First-principles data

When Ti15VO24 (space group P1) is calculated with r²SCANh, the magnetic moment is 0.03 μB per atom.

We ran r²SCAN+rVV10 on kalicinite (potassium bicarbonate) and found that its magnetic moment is 0.00 μB per atom.

When Sc<sub>6</sub>Co<sub>2</sub>Sn (space group Immm) is calculated with r2SCAN (remark: the magnetic order is undecided), the magnetic moment is 0.01 μB per atom.

We ran r2SCAN on Sc<sub>3</sub>AlN (space group Pm-3m) and found that its magnetic moment is 0.00 μB per atom.

When Mg3NiO4 (space group R-3m) is calculated with r²SCAN+U (remark: the magnetic order is undecided), the magnetic moment is 0.25 μB per atom.

We ran HSE06 on chalcopyrite cadmium tin phosphide and found that its magnetic moment is 0.00 μB per atom.

We ran r2SCAN on ZrTi<sub>5</sub>N<sub>6</sub> (space group C2/m) and found that its magnetic moment is 0.00 μB per atom.

When BaTl<sub>3</sub> (space group P6<sub>3</sub>/mmc) is calculated with revTPSS, the magnetic moment is 0.00 μB per atom.